YCuSi (P4/nmm, no. 129), at 3 GPa / DFT-HSE06 / density of states within about 0.2 eV of the Fermi level: 0.252 states/eV per atom
MgTiZn (P4/nmm, no. 129) / DFT (LDA) / density of states within about 0.2 eV of the Fermi level: 0.710 states/eV per atom
FePt5 (C2/m) / mBEEF (remark: doubtful: the run may have ended in a false, metastable or unconverged electronic or spin state) / density of states within about 0.2 eV of the Fermi level: 1.696 states/eV per atom
TiTaSnS6 (Cm, no. 8), on the lattice of HfTaSnS6 / rev-vdW-DF2 / density of states within about 0.2 eV of the Fermi level: 0.315 states/eV per atom
VTiTaGe3 (Imm2, no. 44), at 5 GPa / DFT-PBEsol / density of states within about 0.2 eV of the Fermi level: 0.762 states/eV per atom
MgAu2CoC (P4/mmm) / rev-vdW-DF2 / density of states within about 0.2 eV of the Fermi level: 0.637 states/eV per atom / spin polarisation near the Fermi level: -35.82 % / largest spin moment on one atom: 0.816 μB
Zr4AsSe5 (C2/m, no. 12), -1.2% biaxial strain in the (001) plane / DFT (LDA) / density of states within about 0.2 eV of the Fermi level: 0.406 states/eV per atom
BaYCo2O5 (P4/mmm, no. 123), no spin / DFT (LDA) / density of states within about 0.2 eV of the Fermi level: 1.078 states/eV per atom
VCoGe2 (P4/nmm), +1% biaxial strain in the (001) plane, other dimensions held / HISS / density of states within about 0.2 eV of the Fermi level: 0.228 states/eV per atom
Ni2TlSe2 (I4/mmm, no. 139) / DFT-PBEsol / density of states within about 0.2 eV of the Fermi level: 0.942 states/eV per atom
YSc2Pd3 (P4/mmm, no. 123), at 10 GPa / DFT-PBEsol / density of states within about 0.2 eV of the Fermi level: 0.658 states/eV per atom
Co2Rh3Pt2 (C2/m, no. 12) / DFT-PBEsol / density of states within about 0.2 eV of the Fermi level: 1.304 states/eV per atom / spin polarisation near the Fermi level: -8.80 % / largest spin moment on one atom: 1.857 μB